{"compound": "O-terminated TiN(111) with 1 ML O on the sites of the next N layer and H on 1/3 of the O atoms", "system": "reaction O-H* + WCl5 → O-WCl4* + HCl, slab cell with a surface area of 0.93 nm²", "method": "rev-vdW-DF2//r²SCAN+rVV10", "remark": "r2SCAN+rVV10 missed its lab check on barriers; a lower path may exist; crowded by its periodic images; includes a surface proton's move; other bonds change too; the adsorbed molecule is an ion", "surface reaction barrier starting from the adsorbed state [eV]": 1.16}
{"compound": "AlN(0001), with NH2 on three in four of the top Al atoms and NH3 on the rest, carrying the product of Ru(chd)(CO)3 → Ru(chd)(CO)2* + CO", "system": "H2 adsorbed, slab cell with a surface area of 1.00 nm²", "method": "optB88-vdW//r²SCAN+rVV10", "remark": "not checked against measurements; the polar slab has an unscreened field", "molecular adsorption energy (negative if bound) [eV]": -0.37}